When intact In–O bond near the amorphous Al$_2$O$_3$/amorphous InGaZn$_4$O$_7$ interface (2.0 Å into the amorphous InGaZn4O7 from interface 2, total charge 0, reaction: among the atoms of In-O + HF, a step that breaks In-O, Zn-F, Zn-O, Zn-O, O-H and Al-O and forms In-F, Zn-O, Zn-O, Zn-F, O-Al, Al-O and O-H) is calculated with r2SCAN+rVV10 (remark: one path at one site in one model; not checked against measurements), the initial-state energy relative to the isolated neutral site and gas-phase HF is -0.34 eV and the E$_{FS}$ − E(site⁰) − E(HF, gas) is -0.84 eV.
We ran HSE06 hybrid DFT on a regular Zn-O bond near the interface of amorphous SiO2 on amorphous InGaZnO4 (0.6 Å into the amorphous SiO2 from interface 1, total charge 0, reaction: Zn-O + HF → Zn-F + H-O) (remark: one path at one site in one model; an end point may not be fully relaxed; not checked against measurements) and found that its initial-state energy relative to the isolated neutral site and gas-phase HF is -0.12 eV, its E$_{TS}$ − E(site⁰) − E(HF, gas) is 1.18 eV and its E$_{FS}$ − E(site⁰) − E(HF, gas) is 1.08 eV.
We ran HISS on a regular Si-Si bond near the nitrided SiO$_2$/Si(001) interface (1.2 Å into the Si from interface 1, total charge 0, reaction: Si-Si + HF → Si-F + H-Si) (remark: one path at one site in one model; not checked against measurements) and found that its initial-state energy relative to the isolated neutral site and gas-phase HF is -0.26 eV, its E$_{TS}$ − E(site⁰) − E(HF, gas) is 1.54 eV and its E$_{FS}$ − E(site⁰) − E(HF, gas) is -0.45 eV.
We ran r2SCAN+rVV10 on a regular Al-O bond near the interface of Al2O3 on Ga-terminated GaAs(001) (1.2 Å into the amorphous Al2O3 from interface 1, the upper cation-terminated (001) face of GaAs against Al2O3, total charge 0, reaction: Al-O + HF → Al-F + H-O) (remark: one path at one site in one model; the bonds that change differ from those named; may include a change elsewhere in the stack; the start is hardly a minimum; not checked against measurements) and found that its initial-state energy relative to the isolated neutral site and gas-phase HF is 0.42 eV.
We ran HISS on intact Ga–O bond near the amorphous HfO$_2$/amorphous InGaZnO$_4$ interface (1.4 Å into the amorphous InGaZnO4 from interface 1, total charge 0, reaction: among the atoms of Ga-O + HF, a step that breaks Ga-O, In-O, In-O, In-O, In-F, In-O, In-O, Zn-O, Zn-O, O-Hf, O-Hf and Hf-O and forms Ga-F, Ga-O, Ga-O, Ga-O, In-O, In-O, In-O, In-O, Zn-O, O-Hf, Hf-O, Hf-O and Hf-H) (remark: one path at one site in one model; may include a change elsewhere in the stack; not checked against measurements) and found that its initial-state energy relative to the isolated neutral site and gas-phase HF is -1.10 eV and its E$_{FS}$ − E(site⁰) − E(HF, gas) is 0.14 eV.
We ran r2SCAN+rVV10 on a regular Ge-Ge bond near the interface of GeO2 on Ge(001) (1.1 Å into the Ge from interface 1, total charge 0, reaction: Ge-Ge + HF → Ge-F + H-Ge) (remark: one path at one site in one model; not checked against measurements) and found that its initial-state energy relative to the isolated neutral site and gas-phase HF is -0.42 eV and its E$_{FS}$ − E(site⁰) − E(HF, gas) is 0.84 eV.
We ran r2SCAN+rVV10 on a regular Al-O bond near the interface of Al2O3 on GaN(0001) (1.6 Å into the amorphous Al2O3 from interface 1, the Ga face, (0001), of GaN against Al2O3, total charge 0, reaction: among the atoms of Al-O + HF, a step that breaks O-Al, Al-O and O-Al and forms Ga-O, O-Al, O-Al, O-Al, Al-O and Al-F) (remark: one path at one site in one model; not checked against measurements) and found that its initial-state energy relative to the isolated neutral site and gas-phase HF is 0.07 eV and its E$_{FS}$ − E(site⁰) − E(HF, gas) is -0.14 eV.
We ran r2SCAN meta-GGA on a regular Al-O bond near the interface of amorphous Al2O3 on amorphous In3GaZn2O8 (2.8 Å into the amorphous Al2O3 from interface 2, total charge 0, reaction: among the atoms of Al-O + HF, a step that breaks O-Al, Al-O, Al-O and O-H and forms Al-O, Al-O and O-H) (remark: one path at one site in one model; an end point may not be fully relaxed; not checked against measurements) and found that its initial-state energy relative to the isolated neutral site and gas-phase HF is -0.23 eV and its E$_{FS}$ − E(site⁰) − E(HF, gas) is -0.63 eV.
When an O vacancy near the HfO$_2$/SiO$_2$/Si$_{0.75}$Ge$_{0.25}$(001) interface (Si$_{0.75}$Ge$_{0.25}$ strained to Si) (0.3 Å into the Si0.75Ge0.25 from interface 1, the upper (001) face of Si0.75Ge0.25 against SiO2, total charge 0, reaction: Si-Si + HF → Si-F + H-Si) is calculated with HISS (remark: one path at one site in one model; not checked against measurements), the initial-state energy relative to the isolated neutral site and gas-phase HF is 0.32 eV, the E$_{TS}$ − E(site⁰) − E(HF, gas) is 1.73 eV and the E$_{FS}$ − E(site⁰) − E(HF, gas) is -0.18 eV.
When intact Ga–O bond near the amorphous Al$_2$O$_3$/amorphous InGaZnO$_4$ interface (2.3 Å into the amorphous InGaZnO4 from interface 1, total charge 0, reaction: among the atoms of Ga-O + HF, a step that breaks Ga-O and O-H and forms O-H) is calculated with r2SCAN+rVV10 (remark: one path at one site in one model; not checked against measurements), the initial-state energy relative to the isolated neutral site and gas-phase HF is -0.57 eV and the E$_{FS}$ − E(site⁰) − E(HF, gas) is -0.71 eV.
We ran r2SCAN+rVV10 on a regular Si-O bond near the interface of SiO2 on the polar faces of GaN (1.3 Å into the amorphous SiO2 from interface 1, the Ga face, (0001), of GaN against SiO2, total charge 0, reaction: Si-O + HF → Si-F + H-O) (remark: one path at one site in one model; not checked against measurements) and found that its initial-state energy relative to the isolated neutral site and gas-phase HF is -0.95 eV, its E$_{TS}$ − E(site⁰) − E(HF, gas) is 1.04 eV and its E$_{FS}$ − E(site⁰) − E(HF, gas) is -1.25 eV.